First-principles data

Within r2SCAN, HfCoGe (No. 62) is found to have a d ln μ/d ln V of the magnetic moment μ of 3.11 and a hydrostatic bulk modulus of 159 GPa.
Within r2SCAN, La₃GaSi₃ (No. 44) is found to have a d ln μ/d ln V of the magnetic moment μ of -0.19 and a hydrostatic bulk modulus of 74.5 GPa.
MnTeSe (No. 156) was studied in r2SCAN+rVV10, where its d ln μ/d ln V of the magnetic moment μ equals 0.46 and its hydrostatic bulk modulus equals 35.6 GPa.
Ba₈Sr₂Mg (No. 12) was studied in r2SCAN, where its d ln μ/d ln V of the magnetic moment μ equals 0.15 and its hydrostatic bulk modulus equals 9.4 GPa.
ZrTi2GaC (P4/mmm) was studied in r2SCAN, where its d ln μ/d ln V of the magnetic moment μ equals 2.39 and its hydrostatic bulk modulus equals 151 GPa.
Ti₂NiIn (No. 123) was studied in r2SCAN, where its d ln μ/d ln V of the magnetic moment μ equals 1.36 and its hydrostatic bulk modulus equals 121 GPa.
Within r2SCAN, Ni₃Cu (No. 139) is found to have a d ln μ/d ln V of the magnetic moment μ of 0.94 and a hydrostatic bulk modulus of 205 GPa.
Within r2SCAN, ScCo₄Ge₂ (No. 136) is found to have a d ln μ/d ln V of the magnetic moment μ of 1.20 and a hydrostatic bulk modulus of 152 GPa.
MnFeGa₂ (No. 123) was studied in r2SCAN, where its d ln μ/d ln V of the magnetic moment μ equals 0.71 and its hydrostatic bulk modulus equals 122 GPa.
Within r2SCAN, Mn₂Pd₉Sb (No. 123) is found to have a d ln μ/d ln V of the magnetic moment μ of 0.27 and a hydrostatic bulk modulus of 162 GPa.
Ti₃NbCo₂ (No. 123) was studied in r2SCAN, where its d ln μ/d ln V of the magnetic moment μ equals 1.81 and its hydrostatic bulk modulus equals 152 GPa.
Eu₃Ga₂As₄ (No. 15) was studied in r2SCAN+rVV10, where its d ln μ/d ln V of the magnetic moment μ equals 0.00 and its hydrostatic bulk modulus equals 51.7 GPa.